Formula; Case; Method; Remark; E(pre-reaction complex) − E(empty glass) − E(free molecule) [eV]
amorphous GeSe network; reaction Ge-Ge + HF → Ge-F + H-Ge of one molecule with one Ge-Ge bond, at one 2.5 Å bond picked for a low product, with the attacked Ge bonded to 3 Se and 1 Ge, and the leaving Ge to 4 Ge at angles of 82°, 107° and 112° to the bond; rev-vdW-DF2 on r2SCAN+rVV10 geometries; "not checked against measurements; a learned potential made the glass"; 0.15
phosphorus-doped oxide (PSG) with 1 P per 8 Si (Si₃₂P₄O₇₄ cell); reaction P-O + H2S → P-SH + H-O of one molecule with one P-O bond, single typical site: bond length 1.58 Å, P under attack with 4 O neighbors, departing O with 2 P neighbors and a bond angle of 132°; r2SCAN+rVV10; "not checked against measurements; the glass is a bond-switching model"; 0.30
amorphous SiOCN with 11 at.% H (Si₄₀O₄₀N₁₈C₁₀H₁₄ model); reaction Si-N + HBr → Si-Br + H-N of one molecule with one Si-N bond, cleavage of one 1.69 Å bond selected for a low-lying TS, attacked Si coordinated to 2 O and 2 N, departing N to 1 H and 2 Si at 117° and 135° relative to the cleaved bond; r2SCAN on r2SCAN+rVV10 geometries; "not checked against measurements; the glass is a bond-switching model"; -0.15
amorphous GeSe2; reaction Ge-Se + HF → Ge-F + H-Se of one molecule with one Ge-Se bond, at one 2.44 Å bond picked for a low transition state, with the attacked Ge bonded to 2 Se, and the leaving Se to 2 Ge at an angle of 94° to the bond; r2SCAN on r2SCAN+rVV10 geometries; "not checked against measurements; a learned potential made the glass"; -0.28
Si₂₈B₆P₄O₇₅ glass (a borophosphosilicate with Si, B and P in the atomic proportions 14:3:2); reaction P-O + H2S → P-SH + H-O of one molecule with one P-O bond, attack on P in one PO4 unit, breaking a representative 1.56 Å bond to the O that bridges 1 P and 1 Si at 134°; PBE0-D3(BJ) on r2SCAN+rVV10 geometries; "not checked against measurements; the glass is a bond-switching model"; 0.55
amorphous TiSi2O6; reaction Si-O + NH3 → Si-NH2 + H-O of one molecule with one Si-O bond, at one 1.61 Å bond picked for a low product, with the attacked Si bonded to 4 O, and the leaving O to 1 Si and 1 Ti at an angle of 159° to the bond; r2SCAN+rVV10; "not checked against measurements; a learned potential made the glass; other bonds change too; the search is unsure in glasses with a metal; includes a lasting rearrangement of the glass"; -0.66
amorphous SiOₓ with x = 1.75 (modelled as Si40O70); reaction Si-Si + HCl → Si-Cl + H-Si of one molecule with one Si-Si bond, at one 2.35 Å bond picked for a low transition state, with the attacked Si bonded to 3 O and 1 Si, and the leaving Si to 3 O and 1 Si at angles of 102°, 103° and 132° to the bond; PBE0-D3(BJ) on r2SCAN+rVV10 geometries; "not checked against measurements; the glass is a bond-switching model"; -0.34
amorphous Nb2O5; reaction Nb-O + NH3 → Nb-NH2 + H-O of one molecule with one Nb-O bond, at one 2.01 Å bond picked as typical, with the attacked Nb bonded to 5 O, and the leaving O to 3 Nb at angles of 105° and 124° to the bond; r2SCAN+rVV10; "not checked against measurements; a learned potential made the glass; other bonds change too; the search is unsure in glasses with a metal"; -0.10
amorphous La₂Si₂O₇ network; reaction La-O + NH3 → La-NH2 + H-O of one molecule with one La-O bond, single typical site, bond length 2.64 Å, first shell of target La: 8 O, of leaving O: 1 Si and 3 La, angles to the bond at O: 94°, 98°, 113°; PBE0-D3(BJ) on r2SCAN+rVV10 geometries; "not checked against measurements; a learned potential made the glass; the search is unsure in glasses with a metal"; 0.09
amorphous LaAlO₃ network; reaction Al-O + H2 → Al-H + H-O of one molecule with one Al-O bond, one typical bond, r(Al–O) = 1.81 Å, CN(attacked Al) = 5 O, CN(leaving O) = 2 Al + 1 La, θ at O = 114°, 125° relative to the bond; PBE0-D3(BJ) on r2SCAN+rVV10 geometries; "not checked against measurements; a learned potential made the glass; other bonds change too; the search is unsure in glasses with a metal"; 0.82
non-crystalline sp² BN; reaction B-N + HBr → B-Br + H-N of one molecule with one B-N bond, for one representative 1.48 Å B–N bond, attacked B coordinated by 3 N, leaving N by 3 B, at 105° and 108° to the breaking bond; rev-vdW-DF2 on r2SCAN+rVV10 geometries; "not checked against measurements; the glass is a bond-switching model"; 0.01
amorphous As₂Se₃ network; reaction As-Se + H2 → As-H + H-Se of one molecule with one As-Se bond, single typical site: bond length 2.45 Å, As under attack with 3 Se neighbors, departing Se with 2 As neighbors and a bond angle of 85°; r2SCAN on r2SCAN+rVV10 geometries; "not checked against measurements; a learned potential made the glass"; 0.60